First-principles data

Crystal; System; Method; Remark; Result
amorphous HfO2 with 2 Cl substituted for each O at 0.8 per nm², from the bare surface; recoil ejection of Hf from the surface, kick along the outward normal to the Hf atom, which has 5 Hf-O and 1 Hf-Cl bonds to the surface and lies 1.50 Å below the highest atom, 1.19 nm² cell at 0 K; HSE06 on r2SCAN geometries; "not checked against measurements; a learned potential made the glass"; energy to remove a neutral Hf atom to infinity without relaxation 23.86 eV
4H-polytype SiC(000-1) with a full layer of H, one on each top C atom; recoil ejection of Si from the surface, kick along the outward normal to the Si atom, which has 4 Si-C bonds to the surface and lies 1.70 Å below the highest atom, 0.98 nm² cell at 0 K; r2SCAN+rVV10 on r2SCAN geometries; not checked against measurements; energy to remove a neutral Si atom to infinity without relaxation 13.40 eV
surface obtained by adding 5.1 N atoms per nm² to bare Mo(100); recoil ejection of Mo from the surface, kick along the outward normal to the Mo atom, which has 9 Mo-Mo and 2 Mo-N bonds to the surface and lies 0.44 Å below the highest atom, 0.79 nm² cell at 0 K; RPBE on r2SCAN geometries; the same calculation in r2SCAN missed its lab check on differences between elements' cohesive energies; energy to remove a neutral Mo atom to infinity without relaxation 7.31 eV
rearranged form of bare β-Si3N4(0001); recoil ejection of Si from the surface, kick 25° from the outward normal at a random open azimuth to the Si atom, which has 3 Si-N bonds to the surface and lies 0.66 Å below the highest atom, 1.50 nm² cell at 0 K; r2SCAN+rVV10 on r2SCAN geometries; not checked against measurements; energy to remove a neutral Si atom to infinity without relaxation 13.30 eV
clean Ge(100)-p(2×2) buckled-dimer surface after addition of 6.3 F atoms per nm²; recoil ejection of F from the surface, kick along the outward normal to the F atom, which has 1 F-Ge bond to the surface and is outermost, 1.28 nm² cell at 0 K; HSE06 on r2SCAN geometries; the same calculation in r2SCAN missed its lab check on differences between elements' cohesive energies; energy to remove a neutral F atom to infinity without relaxation 4.50 eV
pristine TiN(100) after an uptake of 8.4 O atoms nm⁻²; recoil ejection of N from the surface, kick along the outward normal to the N atom, which has 3 N-Ti bonds to the surface and lies 2.26 Å below the highest atom, 0.71 nm² cell at 0 K; RPBE on r2SCAN geometries; not checked against measurements; energy to remove a neutral N atom to infinity without relaxation 6.97 eV
HBr-modified Si(100) (6.8 HBr nm⁻² added to the bare p(2×2) buckled-dimer surface); recoil ejection of Br from the surface, kick along the outward normal to the Br atom, which has 1 Br-Si bond to the surface and is outermost, 1.18 nm² cell at 0 K; HSE06 on r2SCAN geometries; the same calculation in r2SCAN missed its lab check on differences between elements' cohesive energies; energy to remove a neutral Br atom to infinity without relaxation 3.77 eV
bare anatase TiO2(101); recoil ejection of O from the surface, kick 25° from the outward normal at a random open azimuth to the O atom, which has 2 O-Ti bonds to the surface and is outermost, 1.16 nm² cell at 0 K; RPBE on r2SCAN geometries; not checked against measurements; energy to remove a neutral O atom to infinity without relaxation 8.06 eV
clean GaN(10-10); recoil ejection of N from the surface, kick along the outward normal to the N atom, which has 3 N-Ga bonds to the surface and is outermost, 0.99 nm² cell at 0 K; r2SCAN+rVV10 on r2SCAN geometries; not checked against measurements; energy to remove a neutral N atom to infinity without relaxation 6.99 eV
Si0.5Ge0.5(100) terminated with OH on the Si and H on the Ge of every mixed Si–Ge dimer, in an alternating arrangement along the row; recoil ejection of Si(OH) from the surface, kick along the outward normal to the group Si(OH) as a whole, which has 2 Si-Si and 1 Si-Ge bonds to the surface and whose Si lies 2.18 Å below the highest atom, 1.22 nm² cell at 0 K; PBEsol on r2SCAN geometries; not checked against measurements; unrelaxed removal energy of neutral Si(OH) (all atoms fixed) 6.09 eV
clean In0.5Ga0.5As(110); recoil ejection of In from the surface, kick 25° from the outward normal at a random open azimuth to the In atom, which has 3 In-As bonds to the surface and lies 0.71 Å below the highest atom, 1.46 nm² cell at 0 K; r2SCAN; not checked against measurements; energy to remove a neutral In atom to infinity without relaxation 5.33 eV
Ru(0001), with a full layer of H in fcc hollows; recoil ejection of RuH from the surface, kick along the outward normal to the group RuH as a whole with ligands that it shared with its neighbours, which has 9 Ru-Ru, 2 Ru-H and 2 H-Ru bonds to the surface and whose Ru lies 1.04 Å below the highest atom, 1.01 nm² cell at 0 K; r2SCAN+rVV10 on r2SCAN geometries; the same calculation in r2SCAN missed its lab check on differences between elements' cohesive energies; unrelaxed removal energy of neutral RuH (all atoms fixed) 9.09 eV
single-layer MoS2 loaded with 5.7 nm⁻² of added O; recoil ejection of SO2 from the surface, kick along the outward normal to the group SO2 as a whole, which has 2 S-O and 1 S-Mo bonds to the surface and whose S lies 1.18 Å below the highest atom, 1.40 nm² cell at 0 K; RPBE on r2SCAN geometries; not checked against measurements; unrelaxed removal energy of neutral SO2 (all atoms fixed) 4.23 eV